Computed values

Task: estimate the HSE06 result for Heusler TiRu2Ga in Fm-3m, No. 225 (remark: without LO-TO splitting).
Answer: top optical phonon 228 cm⁻¹

Task: estimate the LDA result for CrSn2 in I4/mmm, No. 139.
Answer: computed band gap 0.00 eV

Q: What does PBEsol give for TiZn in P4/mmm, No. 123?
A: The net moment is 0.00 μB per atom.

Q: What does LDA give for ZnBiCl in Cmcm, No. 63?
A: The bulk modulus is 36 GPa.

Q: What does PET-OMat-S (machine-learned potential) give for Cs2K2Mg4SbP3 in I4mm, No. 107?
A: The lowest optical phonon at the zone centre (negative if imaginary) is 40.62 cm⁻¹.

Q: What does HSE06 give for ZnCdSSe in Cm, No. 8?
A: The mean distance from Cd to its 4 nearest neighbours is 2.576 Å and the mean distance from Zn to its 4 nearest neighbours is 2.443 Å.

Task: estimate the mBEEF result for Nb2CSb MAX phase.
Answer: density of states within about 0.2 eV of the Fermi level 0.551 states/eV per atom

Task: estimate the optB88-vdW result for HfVB2 in Amm2.
Answer: volume 11.1 Å³ per atom

Task: estimate the PBEsol result for Ta2NbHfN4 in Pmm2, No. 25.
Answer: resistivity at 300 K 25.1 μΩ cm

Task: estimate the PBEsol result for Ti2Se in P63/mmc, No. 194.
Answer: lowest optical phonon at the zone centre (negative if imaginary) 97.41 cm⁻¹

Task: estimate the PBEsol result for NaLi3Br4 in Pm-3m, No. 221 (remark: doubtful).
Answer: static permittivity 15.5

Q: What does PBEsol give for CaMg2CdO4 in Cmmm, No. 65 (biaxially strained by -3% in the (001) plane)?
A: The mean electronic relative permittivity is 4.070 and the long-wavelength refractive index (mean over directions) is 2.017.

Q: What does PBEsol give for Au2CrO2 in P-3m1, No. 164 (biaxially strained by +1% in the (0001) plane)?
A: The spin polarisation near the Fermi level is 86.70 %, the largest spin moment on one atom is 2.302 μB, the energy relative to the unstrained cell is 2.173 meV/atom and the mean in-plane stress, positive in tension is 2.798 GPa.

Q: What does PBEsol give for Zr6Cr3CuIr2 in Cmmm, No. 65?
A: The bulk modulus is 160 GPa.

Q: What does HSE06 give for Hg4Zn2S3Se3 in P3m1, No. 156 (biaxially strained by -2.25% in the (0001) plane)?
A: The computed band gap is 0.36 eV.

Q: What does PBEsol give for beryllia (BeO) in P42/mnm, No. 136?
A: The median energy of the optical transitions is 13.69 eV.

Task: estimate the PBEsol result for Mg2Zn5O7 in R3m (remark: doubtful).
Answer: static permittivity 8.8

Q: What does PET-MAD-S 1.6+D3(BJ) (machine-learned potential) give for MgCdZn2S4 in P-42m, No. 111 (remark: without LO-TO splitting)?
A: The top optical phonon is 367 cm⁻¹.

Q: What does LDA give for InGa3Al2As6 in Pmm2, No. 25?
A: The computed band gap is 0.54 eV.

Q: What does PBEsol give for ZrNbVW in F-43m, No. 216?
A: The resistivity at 300 K is 28.1 μΩ cm.

Q: What does PBEsol give for Rb2CsNbO4 in I-42m, No. 121?
A: The mean electron mass is 0.52 electron masses.

Q: What does r2SCAN give for rock-salt indium(II) telluride (biaxially strained by +2.4% in the (111) plane)?
A: The lattice constant a is 6.278 Å, the density is 6.519 g/cm³, the mean distance to the nearest neighbour is 3.139 Å, the shortest distance from In to its first shell of neighbours is 3.139 Å, the longest distance from In to its first shell of neighbours is 3.139 Å and the strain normal to the (111) plane is -2.534 %.
Experiment gives InTe (NaCl type, Fm-3m) a = 6.16 Å (made at high pressure and temperature). Experiment gives unstrained InTe (I4/mcm) a density of 6.29 g/cm³ (298 K).

Q: What does RPA@r2SCAN give for LaSnSiSb in Pmmm (remark: doubtful: the cell and its end members may not have kept one structure)?
A: The energy of mixing from LaSn2Sb and LaSi2Sb in the P4/mmm structure is 13.01 meV/atom.

Task: estimate the PBEsol result for Sc6AsPS4 in C2/m, No. 12.
Answer: longitudinal speed of sound in a polycrystal 6.894 km/s, transverse speed of sound in a polycrystal 3.979 km/s and elastic Debye temperature 504.7 K